Task: estimate the r²SCAN result for an O atom (neighbours Ga at 1.86 Å (which has 4 O), Ga at 1.90 Å (4 O), Ga at 1.94 Å (3 O); 2.88 Å from the defect) at an O vacancy with one H 2.2 Å away (charge -1; as H on metal; the missing O was bonded to 2 Ga and 1 Zn; the metals nearest to the vacant site are Ga at 1.6 Å, Ga at 1.7 Å, Zn at 2.4 Å, Ga at 3.0 Å and Ga at 3.1 Å) in amorphous Ga-Zn oxide (Ga:Zn = 5:1) (remark: not checked against measurements; a learned potential made the glass; metals trap two of the electrons; without the cell's charged background, about 0.2 eV higher per unit of positive charge; with the core hole its sign may differ).
Answer: initial-state O 1s core-level binding energy shift relative to the O average in the defect-free film 0.52 eV and initial-state O 1s core-level binding energy shift relative to the same atom in the defect-free structure -0.38 eV

Task: estimate the HSE06-D3(BJ)//r²SCAN+rVV10 with a ωB97M-V cluster correction result for the etch step (*O)2SiF2 + H2O(g) → (*O)SiF2(OH) + *OH (H2O breaking the Si-O back bond; once the site has reacted with 1 HF) on α-cristobalite SiO$_{2}$(101) at 4.9 NH$_{2}$/nm² (1.63 nm² surface cell) (remark: not checked against measurements; the surface is metastable, as it has a lower form).
Answer: ΔE$_{ads}$ prior to reaction (< 0 when bound) -0.44 eV and E$_{rxn}$ (product minus isolated reactants) 0.11 eV

Q: What does r²SCAN+rVV10 give for Hf(NMe2)4 adsorbed on fluorinated anatase TiO2(001), with 4.7 terminal F per nm² (coverage 0.78 per nm², intact) (remark: the real surface's reconstruction is left out; at best metastable, as a reacted form is lower in r2SCAN+rVV10)?
A: The shortest Hf_ads–O_surf bond distance is 2.13 Å, the shortest N_ads–Ti_surf bond distance is 2.10 Å, the largest change in Hf–N bond distance upon adsorption is 0.220 Å, the largest change in C–N bond distance upon adsorption is 0.033 Å and the largest change in C–H bond distance upon adsorption is -0.012 Å.

Q: What does PBEsol with a finer k-mesh on r²SCAN+rVV10 geometries give for (001)-oriented polar orthorhombic Hf$_{0.5}$Zr$_{0.5}$O$_{2}$ (space group Pca2_1) between short-circuited titanium-terminated TiN(111) electrodes (8 cation planes thick, ordered alloy, rock-salt TiN strained to fit the film, abrupt single-domain model, polarization counted from cubic fluorite, with Hf in place of all the outermost cations at its top interface, at the bottom electrode) (remark: the same calculation in r2SCAN+rVV10 missed its lab check; includes any change in the interface's bonding)?
A: The electron barrier with polarization pointing away from the electrode minus that with it pointing toward the electrode is 0.42 eV.

Q: What does r²SCAN give for an O atom (bonded to 4 In; 3.40 Å from the defect) at an O vacancy (charge +2; the missing O was bonded to 4 In; nearest metals In at 2.1 Å, In at 2.2 Å, In at 2.4 Å, In at 2.6 Å and In at 3.5 Å) in amorphous In-Ga oxide (In:Ga = 3:1) (remark: not checked against measurements; a learned potential made the glass; the structure isn't a minimum in HSE06; without the cell's charged background, about 0.2 eV higher per unit of positive charge; with the core hole its sign may differ)?
A: The initial-state O 1s core-level binding energy shift relative to the O average in the defect-free film is 0.17 eV and the initial-state O 1s core-level binding energy shift relative to the same atom in the defect-free structure is 0.04 eV.

Q: What does a mean-field microkinetic model on optB88-vdW//rev-vdW-DF2 (worse than guessing on published processes) give for thermal atomic layer deposition of Mo$_{2}$N from MoBr$_{4}$ followed by H$_{2}$ and then NH$_{3}$ on the Mo/N-terminated (001) surface of β-Mo$_{2}$N (doses: 10 Pa for 2 s then 100 Pa for 10 s then 100 Pa for 10 s, with 5 s purges) (remark: this model missed its lab check; the model lacks some of a nitride's states, so a lack of growth may be false; growth from the precursor alone may be false; saturation is unsure, as dense layers rebuild the surface; no growth of Mo2N; that may be false, as this functional puts deposition too far uphill; not yet steady)?
A: The net Mo atom uptake per ALD cycle at 200 °C is 0.0050 atoms/nm² and the net N atom uptake per ALD cycle at 200 °C is 0.0050 atoms/nm².

Q: What does HSE06 ΔSCF on r²SCAN geometries give for C on O's site next to Nb on Hf's site in monoclinic HfO2 (space group P21/c) (charge -1, on the O site with 4 Hf at 2.14 to 2.25 Å, atom: Nb with 1 C at 1.92 Å and 6 O at 2.03 to 2.28 Å, part of the defect) (remark: such values missed their lab check, which had only other elements)?
A: The Nb 3d binding energy minus that of niobium substituting for hafnium in charge state +1 is -2.61 eV.

Q: What does HSE06 ΔSCF give for an O atom (bonded to 1 H at 0.96 Å, 2 Zn at 1.96 to 2.07 Å and 1 In at 2.21 Å; bonded to the added H; 2.9 Å into the amorphous InGaZn4O7 from the interface) at Mg on Zn's site with added H (charge +1; 2.2 Å into the amorphous InGaZn4O7 from the interface) in a stack of amorphous Al2O3 on amorphous InGaZn4O7 (remark: atoms' shifts narrowly missed their lab check; one small model of the interface)?
A: The O 1s XPS peak shift toward higher binding energy from the average position inside the amorphous InGaZn$_{4}$O$_{7}$ before the defect is introduced is 1.84 eV.

Q: What does r²SCAN give for a Ga atom (bonded to 4 O; 3.48 Å from the defect) at interstitial H (charge +1; as a hydroxyl; nearest metals Ga at 2.5 Å, Zn at 2.6 Å, Zn at 2.7 Å, Ga at 2.8 Å and Zn at 3.0 Å) in Ga-Zn-O in the amorphous phase (Ga:Zn at. ratio 1:2) (remark: such values missed their lab check; a learned potential made the glass; includes a lasting rearrangement of the glass)?
A: The C_Q (e²qQ/h) of ⁷¹Ga is 12.0 MHz and the asymmetry parameter η of the electric field gradient tensor is 0.43.

Q: What does r²SCAN give for a Si monovacancy near the SiO$_{2}$/Si(001) interface (model 3) (2.0 Å deep on the Si side of interface 2, 4 Si bonds at the site) (remark: one site in one model; one charge is only metastable; a nearby site is lower; a lower state of another sort isn't counted; the defect moves or rebonds away from this site; includes a wider rearrangement of the stack; not converged with the cell's size; the same calculation in HSE06 missed its lab check)?
A: The +2/0 trap level above the silicon valence band edge is -1.14 eV.

Q: What does rev-vdW-DF2 on r²SCAN+rVV10 geometries give for one He atom in amorphous MgSiO$_{3}$ network (lowest-energy interstitial site of one cell, centre 2.64 Å from the nearest pristine host atom, shortest contact with the host He···O 2.67 Å) (remark: not checked against measurements; a learned potential made the glass)?
A: The incorporation energy E$_{inc}$ (free-gas reference, negative means bound) is 0.04 eV.

Q: What does optB86b-vdW on r²SCAN geometries give for beryllium impurity atoms dissolved in hexagonal MoP (space group P$\bar{6}$m2) (chemical-potential range limited by precipitation of the pure elements or by vacancies forming spontaneously, without other compounds as competing phases) (remark: the same calculation in r2SCAN missed its lab check; this route is in doubt)?
A: The Mo-rich equilibrium activation enthalpy of diffusion via V_Mo, with its most stable site as the zero of energy is 8.28 eV and the activation energy for Mo-vacancy-mediated diffusion at equilibrium under P-rich conditions, referenced to the most stable site is 4.45 eV.

Task: estimate the r²SCAN result for oxygen-deficient antipolar Pbca HfO$_{2}$ with cation fractions of 3.12% Al and 3.12% Y compensated by vacancies at 1.56% of the oxygen positions (fully relaxed, single Hf$_{30}$AlYO$_{63}$ SQS) (remark: not checked against measurements).
Answer: energy above the polar orthorhombic phase (Pca2_1) -13.7 meV per formula unit

Task: estimate the r²SCAN result for the 60 In atoms in In-Zn-O in the amorphous phase (In:Zn at. ratio 5:1) (pristine, quenched model 7) (remark: not checked against measurements; a learned potential made the glass).
Answer: mean In 1s core-level binding-energy shift in the initial-state approximation for the 30 sites bonded to 5 O, with respect to the mean of all In sites 0.08 eV and mean In 1s core-level binding-energy shift in the initial-state approximation for the 28 sites bonded to 6 O, with respect to the mean of all In sites -0.09 eV

Task: estimate the RPBE on r²SCAN geometries result for Mg$_{Ta}$ in tetragonal TiTaN$_{2}$ (space group I4$_{1}$/amd) (alloy with an ordered atomic arrangement) (remark: not checked against measurements).
Answer: dissolution energy of Mg with elemental bulk Mg and Ta as reference states -0.67 eV

Q: What does rev-vdW-DF2 give for Ru(CH2CHCHCH2)(CO)3 adsorbed on Ru(0001) precovered with 1.9 CH2CHCHCH2 per nm² (1.59 nm² cell) (remark: this method missed its lab check on clean surfaces; a ligand is bound by another atom than usual)?
A: The adsorption energy E$_{ads}$ (negative = bound) is -4.00 eV and the change in E$_{ads}$ with respect to the pristine surface (positive = less strongly bound) is 0.23 eV.